Calculated properties

formula  space group  theory  result
Cs2TeCl4I2  I4/mmm  PBEsol+D3  directional harmonic mean hole mass ⟨1/mh*⟩⁻¹ 1.368 m0; highest zone-center phonon frequency of the computed cell 263.1 1/cm
Ga2Al2BN5  R3m, No. 160  DFT (r2SCAN)  crystallographic density Dx 4.580 g/cm3; average nearest-neighbour interatomic distance 1.803 angstrom; cell length a 3.042 angstrom; lattice parameter c 37.23 angstrom; average distance from the N site to the atoms in its nearest-neighbour shell 1.862 angstrom
Mn2PtGe  P4/mmm, No. 123  DFT (r2SCAN)  average DOS within approximately ±0.2 eV of the Fermi level 0.514 states/eV per atom; average vF 4.999 10⁵ m/s; degree of spin polarisation around EF 13.19 %; maximum atom-resolved spin moment 3.986 Bohr magnetons
Pb4SSeTe2  R3m, No. 160  DFT (r2SCAN)  cell length a 4.458 angstrom; lattice parameter c 43.61 angstrom; crystallographic density Dx 7.929 g/cm3; average nearest-neighbour interatomic distance 3.124 angstrom